DFT results

formula; space group; case; theory; conduction-band effective mass [m₀]
yttrium orthoaluminate; No. 194; in the unit cell of InAlO3; GGA-PBE; 0.43
tin(IV) nitride; No. 159; -; optB88-vdW; 0.12
barium sulfate; No. 63; -; GGA-PBEsol; 0.50
RbAuSe; No. 63; +2.4% biaxial strain in (100), no Poisson relaxation; GGA-PBEsol; 0.40